Simulation summary

Calculations on the reaction Hf(NMe2)4 → C8H23HfN4* + H* (by C-H scission, on the surface's metal atoms; Hf(NMe2)4 = tetrakis(dimethylamido)hafnium) at a full inhibitor layer of acetic acid (bound by AcOH → C2H3O2* + ½ H2; 5.6 per nm²) on bare TiN(100) (1.78 nm² cell, gas at 10 Pa) with transition-state theory on r2SCAN+rVV10 (remark: not checked against measurements; from a constrained structure, not a true saddle; with estimated vibrations) yield a base-10 logarithm of the reactive sticking coefficient, 250 °C of -35.5.

With transition-state theory on r2SCAN+rVV10, we obtain for the reaction Hf(NO3)4 → HfN4O12* (with its ring open) at a full inhibitor layer of (dimethylamino)trimethylsilane (bound by SiMe3(NMe2) → SiC5H14N* + ½ H2; 2.0 per nm²) on clean W(110) (1.48 nm² cell, gas at 10 Pa) (remark: not checked against measurements; an upper limit; the inhibitors move aside, over an unknown barrier; with estimated vibrations) a base-10 logarithm of the reactive sticking coefficient, 250 °C of 0.0.